At the r²SCAN level, Ga2In9Sr3 in Immm shows a spectral position of the reflectivity minimum of 600 nm and a reflectivity at the dip of 64 %.

According to r²SCAN, Co3Ge in Pm-3m has a spectral position of the reflectivity minimum of 550 nm and a reflectivity at the dip of 51 %.